PBE+D3(BJ) gives S3SeSn2 (space group No. 6) an average layer spacing d_avg of 5.895 Å.